Calculations on the band of the symmetric Si-H stretch of SiH2 bonded to Si (one mode per cell) at the reacting site after the step Si2H6(g) → Si2H5* + H* (at the two atoms of one dimer (bare Si and bare Si)) on clean Si(001)-2×1 (2.4 nm² cell) with rev-vdW-DF2 (remark: the product may have lower forms) yield a harm. freq. of 2112 cm-1.